First-principles data

Zr2TiMoC4 (C2/m, #12), neutral Zr-on-Ti antisite (Zr(Ti)), calculated in a cell of 32 atoms | HISS | DOS near E_F (about ±0.4 eV) 0.252 states/eV per atom